Within optB88-vdW//rev-vdW-DF2, the reaction SiCl3I* → SiCl3* + I* on Si/Ti-terminated C54-TiSi2(131) (axes a < b < c) (remark: the same calculation in rev-vdW-DF2 missed its lab check; it probably has a faster way to split) is found to have a transition-state energy referenced to the vapor-phase reactant of -2.18 eV. the reaction SiH3N(CH3)2* → SiH2N(CH3)2* + H* on Si-terminated tetragonal MoSi2(112) precovered with 8.1 CO per nm² (1.24 nm² cell) was studied in RPBE//rev-vdW-DF2 (remark: the layer has a lower arrangement that the search missed; the surface itself rearranges; counts from the reactant's rearranged layer; the top may be too high, as its layer is in a higher form than the reactant's; may include a further rebuilding of the surface; only an estimate, as no saddle converged), where its transition-state energy referenced to the vapor-phase reactant equals 1.27 eV. the surface reaction Ir(CH2CHCH2)(CO)3_ads → Ir(CH2CHCH)(CO)3_ads + H_ads on Ir(211) with 7.7 × 10¹⁴ cm⁻² of preadsorbed CO (slab cell with a surface area of 1.82 nm²) was studied in RPBE//rev-vdW-DF2 (remark: only an estimate, as no saddle converged), where its transition-state energy referenced to the vapor-phase reactant equals 1.96 eV. the reaction Mo(CH2CHCH2)Cp(CO)2* → Mo(CH2CHCH2)Cp(CO)* + CO* on Mo(321) was studied in RPBE//rev-vdW-DF2, where its transition-state energy referenced to the vapor-phase reactant equals -1.98 eV. Within r²SCAN+rVV10//rev-vdW-DF2, the reaction N2H4* → 2 NH2* on Rh(111) precovered with 2.5 Me-amd per nm² (1.57 nm² cell, Me-amd: N,N'-dimethylacetamidinate) (remark: the same calculation in rev-vdW-DF2 missed its lab check on clean surfaces' barriers; any barrier to entering the layer is left out; the slab's lower magnetic state isn't used) is found to have a transition-state energy referenced to the vapor-phase reactant of -0.89 eV. Within RPBE//rev-vdW-DF2, the reaction PtCl2(CO)2* → PtCl(CO)2* + Cl* on Si-terminated PtSi(011) (axes b < a < c) precovered with 5.7 Cl per nm² (slab cell with a surface area of 1.58 nm²) (remark: the saddle has no imaginary mode on a rigid slab; the surface itself rearranges; the saddle is mainly another motion than the bond's breaking) is found to have a transition-state energy referenced to the vapor-phase reactant of 3.62 eV. the decomposition of surface-bound SiH2Cl2 to surface-bound SiH2Cl and Cl on Si-terminated IrSi(011) (b < a < c) bearing an F precoverage of 5.1 per nm² (slab cell with a surface area of 1.57 nm²) was studied in optB88-vdW//rev-vdW-DF2 (remark: the same calculation in rev-vdW-DF2 missed its lab check on clean surfaces' barriers; any barrier to entering the layer is left out; only an estimate, as no saddle converged), where its transition-state energy referenced to the vapor-phase reactant equals 0.10 eV. the reaction AlH3(N(CH3)3)* → AlH2(N(CH3)3)* + H* on Al-terminated RuAl(100) precovered with 2.5 Me-amd per nm² (1.61 nm² cell, Me-amd: N,N'-dimethylacetamidinate) was studied in rev-vdW-DF2 (remark: this method missed its lab check on clean surfaces' barriers; any barrier to entering the layer is left out), where its transition-state energy referenced to the vapor-phase reactant equals -0.80 eV. Within rev-vdW-DF2, the reaction SiH3N(CH3)2* → N(CH3)2* + SiH3* on Si-terminated NbSi2(10-12) precovered with 16.9 Nb per nm² (1.53 nm² cell) (remark: this method missed its lab check on clean surfaces' barriers; the surface itself rearranges; counts from the reactant's rearranged layer; the layer is metastable; only an estimate, as no saddle converged) is found to have a transition-state energy referenced to the vapor-phase reactant of -3.07 eV. Within r²SCAN+rVV10//rev-vdW-DF2, the reaction SiH3CH3* → CH3* + SiH3* on Ru/Si-terminated CsCl-type RuSi(110) precovered with 7.2 Cl per nm² (0.97 nm² cell) (remark: the same calculation in rev-vdW-DF2 missed its lab check on clean surfaces' barriers; the barrier may be too high, as the path starts above the reactants' lowest state; the surface itself rearranges; the layer rearranges into a higher form than its reference, and a lower one may exist) is found to have a transition-state energy referenced to the vapor-phase reactant of 0.55 eV and an E_TS(covered) − E_TS(clean), both relative to the gas phase of 0.96 eV. Within rev-vdW-DF2, the dehydrogenation of the ethyl ligand, Ru(C2H5)Cp(CO)2* → Ru(C2H4)Cp(CO)2* + H*, on Ru(0001) bearing 5.0 C2H5 per nm² (slab cell with a surface area of 1.59 nm²) (remark: this method missed its lab check on clean surfaces' barriers; the layer rearranges into a higher form than its reference, and a lower one may exist; the search may have missed a lower arrangement of the layer; any barrier to entering the layer is left out) is found to have a transition-state energy referenced to the vapor-phase reactant of -0.01 eV. the reaction Al(CH3)2Cl* → Al(CH3)2* + Cl* on Al/Sc-terminated Al3Sc(111) precovered with 3.0 (Cp) per nm² (2.03 nm² cell) was studied in r²SCAN+rVV10//rev-vdW-DF2 (remark: the same calculation in rev-vdW-DF2 missed its lab check on clean surfaces' barriers; the saddle has no imaginary mode on a rigid slab; the surface itself rearranges; may include a further rebuilding of the surface), where its transition-state energy referenced to the vapor-phase reactant equals -0.62 eV.